Calculated properties

ScNi2Si2 [I4/mmm]
functional: r2SCAN
remark: not checked against measurements
a-axis ρ₀λ figure of merit in the constant-mean-free-path approximation: 11.4 ×10⁻¹⁶ Ω m²
resistivity–mean free path product for transport along c, constant-λ approximation: 6.54 ×10⁻¹⁶ Ω m²
direction-averaged ρ₀λ product (constant mean free path approximation): 9.14 ×10⁻¹⁶ Ω m²

cubic GaAuLi2 [F-43m, cubic]
functional: TASK
remark: not checked against measurements
ρ₀λ product (constant mean free path approximation): 9.03 ×10⁻¹⁶ Ω m²

orthorhombic Al2CoY [Cmcm, orthorhombic], r2SCAN-relaxed structure, a < c < b
functional: HSE06
a-axis ρ₀λ figure of merit in the constant-mean-free-path approximation: 10.9 ×10⁻¹⁶ Ω m²
(ρ₀λ)_b, constant mean free path: 18.0 ×10⁻¹⁶ Ω m²
resistivity–mean free path product for transport along c, constant-λ approximation: 12.9 ×10⁻¹⁶ Ω m²
resistivity times electron mean free path (same λ for all states, from the directional mean of the conductivity): 13.4 ×10⁻¹⁶ Ω m²

tetragonal Cu2LuSi2 [I4/mmm, tetragonal], r2SCAN-optimized geometry
functional: LAK
a-axis ρ₀λ figure of merit in the constant-mean-free-path approximation: 18.2 ×10⁻¹⁶ Ω m²
resistivity–mean free path product for transport along c, constant-λ approximation: 18.9 ×10⁻¹⁶ Ω m²
resistivity times electron mean free path (same λ for all states, from the directional mean of the conductivity): 18.5 ×10⁻¹⁶ Ω m²

tetragonal AuZr2 [I4/mmm, tetragonal], r2SCAN-optimized geometry
functional: PBEsol
remark: the lattice has imaginary phonons at 295 K in one or more functionals
a-axis ρ₀λ figure of merit in the constant-mean-free-path approximation: 18.7 ×10⁻¹⁶ Ω m²
resistivity–mean free path product for transport along c, constant-λ approximation: 16.8 ×10⁻¹⁶ Ω m²
resistivity times electron mean free path (same λ for all states, from the directional mean of the conductivity): 18.0 ×10⁻¹⁶ Ω m²

orthorhombic PdBa [Cmcm, orthorhombic], r2SCAN-relaxed structure, a < c < b
functional: r2SCAN
a-axis ρ₀λ figure of merit in the constant-mean-free-path approximation: 130 ×10⁻¹⁶ Ω m²
(ρ₀λ)_b, constant mean free path: 120 ×10⁻¹⁶ Ω m²
resistivity–mean free path product for transport along c, constant-λ approximation: 62.4 ×10⁻¹⁶ Ω m²
resistivity times electron mean free path (same λ for all states, from the directional mean of the conductivity): 93.5 ×10⁻¹⁶ Ω m²

hexagonal Co6MgGe6 [P6/mmm, hexagonal], r2SCAN-optimized geometry
functional: r2SCAN + spin-orbit coupling
a-axis ρ₀λ figure of merit in the constant-mean-free-path approximation: 55.8 ×10⁻¹⁶ Ω m²
resistivity–mean free path product for transport along c, constant-λ approximation: 6.89 ×10⁻¹⁶ Ω m²
resistivity times electron mean free path (same λ for all states, from the directional mean of the conductivity): 16.6 ×10⁻¹⁶ Ω m²

half-Heusler SnAuMg
functional: RPBE
remark: not checked against measurements
ρ₀λ product (constant mean free path approximation): 12.9 ×10⁻¹⁶ Ω m²

triclinic Pd2BiO4 [P-1, triclinic], relaxed using the r2SCAN functional, a the shortest axis and c the longest
functional: r2SCAN + spin-orbit coupling
remark: it has a gap, or nearly one, in some functional, so may be no metal
resistivity times electron mean free path (same λ for all states, from the directional mean of the conductivity): 64.8 ×10⁻¹⁶ Ω m²

tetragonal Pd2BaAs2 [I4/mmm, tetragonal], r2SCAN-optimized geometry
functional: PBEsol
a-axis ρ₀λ figure of merit in the constant-mean-free-path approximation: 14.4 ×10⁻¹⁶ Ω m²
resistivity–mean free path product for transport along c, constant-λ approximation: 50.0 ×10⁻¹⁶ Ω m²
resistivity times electron mean free path (same λ for all states, from the directional mean of the conductivity): 18.9 ×10⁻¹⁶ Ω m²

cubic Ga2RuLi [Fm-3m, cubic]
functional: LAK
remark: not checked against measurements
ρ₀λ product (constant mean free path approximation): 8.81 ×10⁻¹⁶ Ω m²

tetragonal Ag2BaAs2 [I4/mmm, tetragonal], r2SCAN-optimized geometry
functional: r2SCAN + spin-orbit coupling
a-axis ρ₀λ figure of merit in the constant-mean-free-path approximation: 51.1 ×10⁻¹⁶ Ω m²
resistivity–mean free path product for transport along c, constant-λ approximation: 26.9 ×10⁻¹⁶ Ω m²
resistivity times electron mean free path (same λ for all states, from the directional mean of the conductivity): 39.3 ×10⁻¹⁶ Ω m²

ThSi2-type yttrium disilicide [I4_1/amd, tetragonal], r2SCAN-optimized geometry
functional: HSE06
a-axis ρ₀λ figure of merit in the constant-mean-free-path approximation: 14.1 ×10⁻¹⁶ Ω m²
resistivity–mean free path product for transport along c, constant-λ approximation: 10.4 ×10⁻¹⁶ Ω m²
resistivity times electron mean free path (same λ for all states, from the directional mean of the conductivity): 12.6 ×10⁻¹⁶ Ω m²

face-centered tetragonal indium, r2SCAN-optimized geometry
functional: r2SCAN
a-axis ρ₀λ figure of merit in the constant-mean-free-path approximation: 7.54 ×10⁻¹⁶ Ω m²
resistivity–mean free path product for transport along c, constant-λ approximation: 7.08 ×10⁻¹⁶ Ω m²
resistivity times electron mean free path (same λ for all states, from the directional mean of the conductivity): 7.38 ×10⁻¹⁶ Ω m²

trigonal Cu2YLiP2 [P-3m1, trigonal], r2SCAN-optimized geometry
functional: HSE06
remark: its Fermi surface is small, so slight doping could change this greatly
a-axis ρ₀λ figure of merit in the constant-mean-free-path approximation: 157 ×10⁻¹⁶ Ω m²
resistivity–mean free path product for transport along c, constant-λ approximation: 148 ×10⁻¹⁶ Ω m²
resistivity times electron mean free path (same λ for all states, from the directional mean of the conductivity): 154 ×10⁻¹⁶ Ω m²

B2 PdBe [Pm-3m], r2SCAN structure
functional: HSE06
remark: the lattice has imaginary phonons at 295 K in one or more functionals
ρ₀λ product (constant mean free path approximation): 8.44 ×10⁻¹⁶ Ω m²

spinel copper cobalt sulfide, r2SCAN-optimized geometry
functional: LAK
ρ₀λ product (constant mean free path approximation): 20.3 ×10⁻¹⁶ Ω m²

tetragonal Pd2LuSi2 [I4/mmm, tetragonal], r2SCAN-optimized geometry
functional: LAK
a-axis ρ₀λ figure of merit in the constant-mean-free-path approximation: 14.4 ×10⁻¹⁶ Ω m²
resistivity–mean free path product for transport along c, constant-λ approximation: 7.51 ×10⁻¹⁶ Ω m²
resistivity times electron mean free path (same λ for all states, from the directional mean of the conductivity): 11.0 ×10⁻¹⁶ Ω m²

orthorhombic Ti6Ge5 [Ibam, orthorhombic], at the r2SCAN equilibrium geometry, lattice constants ordered c < a < b
functional: LAK
a-axis ρ₀λ figure of merit in the constant-mean-free-path approximation: 24.3 ×10⁻¹⁶ Ω m²
(ρ₀λ)_b, constant mean free path: 42.0 ×10⁻¹⁶ Ω m²
resistivity–mean free path product for transport along c, constant-λ approximation: 14.0 ×10⁻¹⁶ Ω m²
resistivity times electron mean free path (same λ for all states, from the directional mean of the conductivity): 22.0 ×10⁻¹⁶ Ω m²

orthorhombic NiTaAs [Pnma, orthorhombic], structure optimized with r2SCAN, axes chosen so that c > a > b
functional: r2SCAN + spin-orbit coupling
a-axis ρ₀λ figure of merit in the constant-mean-free-path approximation: 73.6 ×10⁻¹⁶ Ω m²
(ρ₀λ)_b, constant mean free path: 84.2 ×10⁻¹⁶ Ω m²
resistivity–mean free path product for transport along c, constant-λ approximation: 88.9 ×10⁻¹⁶ Ω m²
resistivity times electron mean free path (same λ for all states, from the directional mean of the conductivity): 81.7 ×10⁻¹⁶ Ω m²

hexagonal SnAgSc [P-62m, hexagonal], r2SCAN-optimized geometry
functional: HSE06
a-axis ρ₀λ figure of merit in the constant-mean-free-path approximation: 101 ×10⁻¹⁶ Ω m²
resistivity–mean free path product for transport along c, constant-λ approximation: 47.8 ×10⁻¹⁶ Ω m²
resistivity times electron mean free path (same λ for all states, from the directional mean of the conductivity): 73.7 ×10⁻¹⁶ Ω m²

tetragonal PdLaSb2 [P4/nmm, tetragonal], r2SCAN-optimized geometry
functional: r2SCAN + spin-orbit coupling
remark: without dispersion, so weakly bound layers or chains may lie too far apart
a-axis ρ₀λ figure of merit in the constant-mean-free-path approximation: 14.6 ×10⁻¹⁶ Ω m²
resistivity–mean free path product for transport along c, constant-λ approximation: 69.3 ×10⁻¹⁶ Ω m²
resistivity times electron mean free path (same λ for all states, from the directional mean of the conductivity): 19.8 ×10⁻¹⁶ Ω m²

orthorhombic Pd2Mg [Pnma, orthorhombic], structure optimized with r2SCAN, axes chosen so that c > a > b
functional: PBEsol
a-axis ρ₀λ figure of merit in the constant-mean-free-path approximation: 14.5 ×10⁻¹⁶ Ω m²
(ρ₀λ)_b, constant mean free path: 30.0 ×10⁻¹⁶ Ω m²
resistivity–mean free path product for transport along c, constant-λ approximation: 16.3 ×10⁻¹⁶ Ω m²
resistivity times electron mean free path (same λ for all states, from the directional mean of the conductivity): 18.4 ×10⁻¹⁶ Ω m²

L11 CuPt
functional: HSE06
remark: not checked against measurements
a-axis ρ₀λ figure of merit in the constant-mean-free-path approximation: 6.85 ×10⁻¹⁶ Ω m²
resistivity–mean free path product for transport along c, constant-λ approximation: 15.7 ×10⁻¹⁶ Ω m²
direction-averaged ρ₀λ product (constant mean free path approximation): 8.43 ×10⁻¹⁶ Ω m²